Computed values

[r²SCAN] ScFeRhIr (F4̄3m, cubic): electron occupation of the 3d subshell per scandium atom = 1.9, band center ε_3d − E_F of occupied Sc states = -3.22 eV, electron occupation of the 3d subshell per iron atom = 6.3, band center ε_3d − E_F of occupied Fe states = -4.37 eV, electron occupation of the 4d subshell per rhodium atom = 8.4, band center ε_4d − E_F of occupied Rh states = -3.14 eV
[r²SCAN] SrIr₂GaSn (P4/nmm, tetragonal): electron occupation of the 5d subshell per iridium atom = 8.3, band center ε_5d − E_F of occupied Ir states = -2.51 eV, electron occupation of the 4s subshell per gallium atom = 1.3, band center ε_4s − E_F of occupied Ga states = -6.78 eV, electron occupation of the 4p subshell per gallium atom = 2.1, band center ε_4p − E_F of occupied Ga states = -3.56 eV
[r²SCAN] Zr₆AlSn₂ (P6̄2m, hexagonal): electron occupation of the 4d subshell per zirconium atom = 3.0, band center ε_4d − E_F of occupied Zr states = -1.19 eV, electron occupation of the 3p subshell per aluminum atom = 2.5, band center ε_3p − E_F of occupied Al states = -1.65 eV, electron occupation of the 5s subshell per tin atom = 1.3, band center ε_5s − E_F of occupied Sn states = -7.63 eV
[r2SCAN+rVV10] C₃₈H₃₈O₂ (P1̄, triclinic): electron occupation of the 2p subshell per carbon atom = 2.8, centre of gravity of the occupied C 2p states with respect to the top of the valence band = -5.61 eV, electron occupation of the 1s subshell per hydrogen atom = 0.7, centre of gravity of the occupied H 1s states with respect to the top of the valence band = -6.24 eV, electron occupation of the 2p subshell per oxygen atom = 4.2, centre of gravity of the occupied O 2p states with respect to the top of the valence band = -5.65 eV
[r²SCAN] TaNbAuZn (Cmm2, orthorhombic): electron occupation of the 5d subshell per tantalum atom = 4.2, band center ε_5d − E_F of occupied Ta states = -1.97 eV, electron occupation of the 4d subshell per niobium atom = 4.3, band center ε_4d − E_F of occupied Nb states = -2.03 eV, electron occupation of the 5d subshell per gold atom = 9.7, band center ε_5d − E_F of occupied Au states = -5.17 eV
[r²SCAN] Sc4SiPTe2 (P2/m): electron occupation of the 3d subshell per scandium atom = 1.8, band center ε_3d − E_F of occupied Sc states = -2.70 eV, electron occupation of the 3p subshell per silicon atom = 3.4, band center ε_3p − E_F of occupied Si states = -2.05 eV, electron occupation of the 3p subshell per phosphorus atom = 4.1, band center ε_3p − E_F of occupied P states = -3.33 eV
[r²SCAN] NbVGeC (P3̄m1, trigonal): electron occupation of the 4d subshell per niobium atom = 4.1, band center ε_4d − E_F of occupied Nb states = -3.62 eV, electron occupation of the 3d subshell per vanadium atom = 3.9, band center ε_3d − E_F of occupied V states = -2.65 eV, electron occupation of the 4s subshell per germanium atom = 1.4, band center ε_4s − E_F of occupied Ge states = -9.05 eV
[r²SCAN] Hf₃Rh₄Zn (P4/mmm, tetragonal): electron occupation of the 5d subshell per hafnium atom = 2.9, band center ε_5d − E_F of occupied Hf states = -3.49 eV, electron occupation of the 4d subshell per rhodium atom = 8.4, band center ε_4d − E_F of occupied Rh states = -3.34 eV, electron occupation of the 3d subshell per zinc atom = 10, band center ε_3d − E_F of occupied Zn states = -7.39 eV
[r2SCAN+rVV10] BaSrZnGa (R3m, rhombohedral): electron occupation of the 5p subshell per barium atom = 6.0, band center ε_5p − E_F of occupied Ba states = -14.33 eV, electron occupation of the 3d subshell per zinc atom = 10, band center ε_3d − E_F of occupied Zn states = -7.38 eV, electron occupation of the 4s subshell per gallium atom = 1.7, band center ε_4s − E_F of occupied Ga states = -6.01 eV
[r2SCAN+U+rVV10] CuCo₂Br₆ (C2/c, monoclinic): electron occupation of the 3d subshell per copper atom = 9.4, centre of gravity of the occupied Cu 3d states with respect to the top of the valence band = -2.02 eV, electron occupation of the 3d subshell per cobalt atom = 7.3, centre of gravity of the occupied Co 3d states with respect to the top of the valence band = -3.44 eV, electron occupation of the 4p subshell per bromine atom = 5.5, centre of gravity of the occupied Br 4p states with respect to the top of the valence band = -1.96 eV
[r²SCAN] Na₂HfSe₃ (C2/m, monoclinic): electron occupation of the 5d subshell per hafnium atom = 2.6, electron occupation of the 4p subshell per selenium atom = 4.9, centre of gravity of the occupied Se 4p states with respect to the top of the valence band = -1.94 eV
[r²SCAN] CrPtB (Cmcm, orthorhombic): electron occupation of the 3d subshell per chromium atom = 5.0, band center ε_3d − E_F of occupied Cr states = -2.61 eV, electron occupation of the 5d subshell per platinum atom = 8.9, band center ε_5d − E_F of occupied Pt states = -3.70 eV, electron occupation of the 2p subshell per boron atom = 2.6, band center ε_2p − E_F of occupied B states = -5.36 eV